1. ordered Mg₀.₇₅Zn₀.₂₅O in R3̄m: GGA-PBEsol volume 9 Å³/atom
2. ordered Zn₀.₅Hg₀.₅S in Pmn2₁: vdW-DF3-opt2 volume 22 Å³/atom